Task: estimate the r²SCAN result for ZrBeGa (P6_3/mmc).
Answer: shear modulus 96.9 GPa and E-modulus 232 GPa

Task: estimate the r²SCAN+rVV10 result for Rb2PtI4Cl2 (I4/mmm).
Answer: net magnetic moment μ 0.00 Bohr magnetons per atom